First-principles data

| formula | space group | case | method | result |
|---|---|---|---|---|
| elemental phosphorus | Amm2, no. 38 | +1% equibiaxial strain in (001) | r2SCAN+D3(BJ) | maximum first-shell P–neighbour separation r_max 2.330 Å; out-of-plane strain normal to (001) -0.601 % |
| B3N2P | Imm2 | +2.4% biaxial strain in the (100) plane | DFT (PBEsol) | maximum first-shell P–neighbour separation r_max 1.957 Å; out-of-plane strain normal to (100) -0.610 % |
| CdP2 | Pna21 | - | HSE06 hybrid DFT | maximum first-shell P–neighbour separation r_max 2.206 Å |
| AuPS2 | Pm, no. 6 | -1% equibiaxial strain in (100) | HSE06+D3 | maximum first-shell P–neighbour separation r_max 2.267 Å; out-of-plane strain normal to (100) 0.685 % |
| Al2B4N3P3 | C222, no. 21 | uniaxial [100] strain of +1.5% | r2SCAN meta-GGA | maximum first-shell P–neighbour separation r_max 2.268 Å; mean transverse strain ε_trans -0.429 % |
| Ge4RuP4 | P1 | -1.5% biaxial strain in the (001) plane | HSE06 hybrid DFT | maximum first-shell P–neighbour separation r_max 2.376 Å; out-of-plane strain normal to (001) 0.984 % |
| GaAl3N3P | Cm, no. 8 | -1.5% equibiaxial strain in (010) | r2SCAN meta-GGA | maximum first-shell P–neighbour separation r_max 2.224 Å; out-of-plane strain normal to (010) 0.996 % |
| ordered AlP0.4As0.4Sb0.2 | Imm2, no. 44 | under 4 GPa pressure | r2SCAN meta-GGA | maximum first-shell P–neighbour separation r_max 2.367 Å; ΔV/V_0 -4.620 % |
| B3NP2 | Imm2, no. 44 | - | r2SCAN meta-GGA | maximum first-shell P–neighbour separation r_max 1.970 Å |
| AlB3P2Sb2 | Cmm2, no. 35 | under 6 GPa pressure | r2SCAN meta-GGA | maximum first-shell P–neighbour separation r_max 2.253 Å; ΔV/V_0 -5.110 % |
| Ba2Zn4Bi3P | C222 | - | r2SCAN meta-GGA | maximum first-shell P–neighbour separation r_max 2.585 Å |
| InAl5PAs5 | Pmm2, no. 25 | under 4 GPa pressure | r2SCAN meta-GGA | maximum first-shell P–neighbour separation r_max 2.504 Å; ΔV/V_0 -4.683 % |
| ordered In0.25Al0.75P0.75As0.25 | Pmm2, no. 25 | under 4.5 GPa pressure | r2SCAN meta-GGA | maximum first-shell P–neighbour separation r_max 2.493 Å; ΔV/V_0 -4.876 % |
| SrTaP2O8 | C2/m, no. 12 | -2% equibiaxial strain in (001) | DFT (PBEsol) | maximum first-shell P–neighbour separation r_max 1.559 Å; out-of-plane strain normal to (001) 2.203 % |
| ordered InP0.4As0.4Sb0.2 | Cm, no. 8 | uniaxial [100] strain of +1.6% | r2SCAN meta-GGA | maximum first-shell P–neighbour separation r_max 2.596 Å; mean transverse strain ε_trans -0.369 % |
| MnP-type WP | Pnma | +1% biaxial strain in the (010) plane | r2SCAN meta-GGA | maximum first-shell P–neighbour separation r_max 2.835 Å; out-of-plane strain normal to (010) -0.772 % |
| tungsten diphosphide | Cmc21, no. 36 | +2% equibiaxial strain in (100) | r2SCAN meta-GGA | maximum first-shell P–neighbour separation r_max 2.187 Å; out-of-plane strain normal to (100) -1.146 % |
| vanadium tetraphosphide | C2/c, no. 15 | -1.6% equibiaxial strain in (100) | r2SCAN meta-GGA | maximum first-shell P–neighbour separation r_max 2.402 Å; out-of-plane strain normal to (100) 0.760 % |
| ordered SrRu2SiAs0.5P0.5 | Amm2, no. 38 | uniaxial [010] strain of -3% | r2SCAN meta-GGA | maximum first-shell P–neighbour separation r_max 2.298 Å; mean transverse strain ε_trans 0.960 % |
| B4P2AsSb | Pmm2, no. 25 | under 15 GPa pressure | r2SCAN meta-GGA | maximum first-shell P–neighbour separation r_max 1.958 Å; ΔV/V_0 -8.456 % |
| lithium tetraselenophosphate | Pmn21, no. 31 | - | r2SCAN meta-GGA | maximum first-shell P–neighbour separation r_max 2.217 Å |